First-principles data

NbB2 in P6/mmm, V_B–O complex by r²SCAN+rVV10 on rescaled r²SCAN geometries (remark: not checked against measurements; the real crystal is probably full of vacancies, unlike this ideal one) => log10 of the vacancy concentration per host atom required to trap 50% of the O at 100 °C -15.2, log10 of the vacancy concentration per host atom required to trap 50% of the O at 400 °C -8.9, log10 of the vacancy concentration per host atom required to trap 50% of the O at 800 °C -6.0
bare Pd(111), Cl atom (in ClSi; bonded to Si) of reacted Si2Cl6 (split into Cl3Si (on Pd), 2 × Cl (on Pd) and ClSi (on Pd)), coverage 0.95 per nm² by RPBE ΔSCF on r²SCAN+rVV10 geometries (remark: not checked against measurements; other products may be lower) => Cl 2p3/2 binding energy shift relative to Cl bonded to Si in gas-phase Si2Cl6 (work function of the adsorbate-free surface added) -2.17 eV
the reaction MoO2I* → MoOI* + O* on Mo/Si-terminated tetragonal MoSi2(110) by RPBE//rev-vdW-DF2 => activation energy from the adsorbed reactant 0.53 eV
BN, N recoil, hexagonal BN structure, atom with 3 B neighbours, 192 atoms at 0 K, lattice from r2SCAN+rVV10, recoil direction [1 -0.55 -0.45 -0.43] (45° from a bond), passing 0.6 Å from the N atom 5.0 Å along the path, one run with a 24.8 eV recoil by r²SCAN molecular dynamics => time to peak potential energy 53.3 fs, PKA displacement at the potential energy maximum 2.69 angstrom, shortest B-B interatomic distance in the supercell during the trajectory 2.02 angstrom, minimum B–N distance reached in the cell 1.15 angstrom, shortest N-N interatomic distance in the supercell during the trajectory 1.39 angstrom
the gas-phase protolysis Hf(N(CH3)2)3Cp + CH3OH → Hf(N(CH3)2)3(CH3O) + CpH by transition-state theory with Eckart tunneling on ωB97M-V//ωB97X-D3(BJ) (remark: this method missed its lab check on rates; part of the path wasn't followed, so the barrier may be higher) => log10(k_∞/cm³ molecule⁻¹ s⁻¹) at 100 °C -22.3, log10(k_∞/cm³ molecule⁻¹ s⁻¹) at 200 °C -20.8, log10(k_∞/cm³ molecule⁻¹ s⁻¹) at 300 °C -19.7, log10(k_∞/cm³ molecule⁻¹ s⁻¹) at 400 °C -19.0
amorphous In-Ga-Zn oxide (In:Ga:Zn = 3:1:2), O atom (bonded to 2 In, 1 Ga and 1 Zn; 2.77 Å from the defect) at an O vacancy with one H 4.0 Å away (charge -1; as H on metal; the missing O was bonded to 2 In and 2 Zn; the metals nearest to the vacant site are In at 1.3 Å, In at 1.7 Å, In at 2.8 Å, Zn at 3.8 Å and Ga at 3.8 Å) by LAK on r²SCAN geometries (remark: such values missed their lab check; a learned potential made the glass; metals trap two of the electrons, and in HSE06 such forms are almost never as stable as charge +1) => ¹⁷O QCC (C_Q) 1.41 MHz
Si (Fd-3m) with O on 0.781% of the Si sites (3.9×10²⁰ cm⁻³), periodic array of neutral dopants, at the undoped r2SCAN lattice, site symmetry mm2, no spin-orbit coupling by TASK on r²SCAN geometries (remark: not checked against measurements; one dopant per cell can't show mixed charge states) => ratio of free-carrier concentration in the host bands to dopant concentration 0.00
Ge (Fd-3m) with Be on 3.12% of the Ge sites (1.4×10²¹ cm⁻³), periodic array of neutral dopants, at the undoped r2SCAN lattice, no spin-orbit coupling, conduction band edge taken at L by r2SCAN (remark: the same calculation in HSE06 missed its lab check; the band edge that is followed isn't the host's outermost in this method) => calculated E_g(doped) − E_g(undoped), taken between host-like band edges -0.043 eV